Calculated properties

We ran r²SCAN+rVV10 with HSE06 band edges on hexagonal BN(0001) grown on YPtSb(110) and found that its valence band offset ΔE_v (positive if lower in YPtSb) is -3.89 eV and its conduction band offset ΔE_c (positive if lower in YPtSb) is 0.99 eV.

We ran r²SCAN+rVV10 on the TiSe(10-10)/HfSe2(0001) interface and found that its shortest interfacial contact distance is 3.38 Å and its interfacial dipole shift is -1.07 eV.

When P4/mmm TiAl(110) on P63/m LaBr3(10-11) is calculated with r²SCAN+rVV10 with HSE06 band edges (remark: this method failed a lab check: a barrier's change between two metals on one substrate), the n-SBH is 1.04 eV and the p-SBH is 3.36 eV.

We ran r²SCAN+rVV10 on P21/c MoO2(010) on P42/mnm MgF2(101) (remark: this method failed a lab check: work of separation) and found that its work of separation is 1.81 J/m².

We ran r²SCAN+rVV10 on R-3m Sr2NBr(10-14) on Pm-3m ScF3(110) and found that its work of separation is 0.89 J/m², its shortest interfacial contact distance is 2.02 Å and its interfacial dipole shift is -3.32 eV.

We ran r²SCAN on AlGaN2(0001) covered by NbPtSi and found that its specific interface energy γ_i is 2.05 J/m².

We ran r²SCAN+rVV10 with HSE06 band edges on 1L-PtS2 contacted by Ta2Se (remark: this method failed a lab check: a barrier's change between two contacts, against spectra) and found that its n-SBH is 0.449 eV and its p-SBH is 2.202 eV.

We ran r²SCAN+rVV10 on Cmcm ZrSi(111) on P-3m1 HfS2(0001) and found that its shortest interfacial contact distance is 2.66 Å and its interfacial dipole shift is -1.04 eV.

We ran r²SCAN with HSE06 band edges on a film of crystalline HfWN2 on a-ZrO2, interfacial oxygen 7 nm⁻² (remark: a learned potential made the glass; doubtful) and found that its p-SBH is 3.458 eV.

We ran r²SCAN with HSE06 band edges on CdS(0001) covered by CaSi2 (remark: this method failed its lab check) and found that its n-SBH is -0.60 eV and its p-SBH is 2.77 eV.

When α-Ga2O3(0001) covered by AuSn is calculated with r²SCAN, the specific interface energy γ_i is 1.12 J/m².

We ran r²SCAN+rVV10 on the WS2(0001)/Ag2ZnSiS4(010) interface and found that its work of separation is 0.28 J/m², its shortest interfacial contact distance is 2.76 Å and its interfacial dipole shift is -0.29 eV.

When 6H-SiC(0001) covered by NbB2 is calculated with r²SCAN, the specific interface energy γ_i is 1.36 J/m².

We ran r²SCAN+rVV10 on the Ti3AlC2(0001)/Tm2O2S(0001) interface (remark: this method failed a lab check: work of separation) and found that its work of separation is 1.55 J/m².

When the Cu3Sn(100)/RbErS2(10-14) interface is calculated with r²SCAN+rVV10, the shortest interfacial contact distance is 2.35 Å and the interfacial dipole shift is 1.63 eV.

When the TbMg(110)/Sr2SnS4(100) interface is calculated with r²SCAN+rVV10, the shortest interfacial contact distance is 2.33 Å and the interfacial dipole shift is 1.37 eV.

We ran HSE06 with r²SCAN's spin-orbit shift on monolayer WSi2N4 stacked on monolayer SbI3 and found that its calculated E_g(SbI3) is 2.416 eV and its calculated E_g(WSi2N4) is 2.730 eV.

When the WSe2(0001)/BP(111)B interface is calculated with r²SCAN+rVV10, the work of separation is 0.46 J/m², the shortest interfacial contact distance is 3.49 Å and the interfacial dipole shift is -0.60 eV.

We ran r²SCAN+rVV10 on I-42d CuAlSe2(101) on Ia-3d Y3Al5O12(110) and found that its shortest interfacial contact distance is 1.74 Å.

We ran r²SCAN+rVV10 with HSE06 band edges on Pt(111)/β-YF3-structured YF3(111) and found that its n-SBH is 5.26 eV.

We ran HSE06 with spin–orbit coupling on the InAlN (In content 31.25%)/AlGaN (Al content 6.25%) heterojunction, pseudomorphic on In0.3125Al0.6875N(0001) and found that its conduction band offset ΔE_c (positive if lower in In0.3125Al0.6875N) is 0.135 eV, its calculated E_g(In0.3125Al0.6875N) is 2.954 eV and its calculated E_g(Al0.0625Ga0.9375N) is 3.083 eV.

When crystalline Ru on amorphous ZrO2 with 7 O/nm² between them is calculated with r²SCAN (remark: a learned potential made the glass), the metal work function after separation from the dielectric is 6.198 eV and the unrelaxed work of separation is 1.839 J/m².

When substitutional Sb on the Si site at the C49-TiSi2(010)/Si(001) interface (areal density 1.69 × 10¹⁴ cm⁻²) is calculated with HSE (remark: the contact is strongly strained; the reference site may not be converged; a lone dopant may differ; an idealized interface; the same calculation in r2SCAN failed its lab check), the interface segregation energy E_seg with respect to bulk Si is -1.15 eV, the dopant energy at the interface minus that in bulk C49-TiSi2 is -1.99 eV and the partition energy, bulk C49-TiSi2 minus bulk Si is 0.84 eV.

When the TiGe2(111)/ZnCl2(100) interface is calculated with r²SCAN+rVV10, the shortest interfacial contact distance is 2.47 Å and the interfacial dipole shift is -1.36 eV.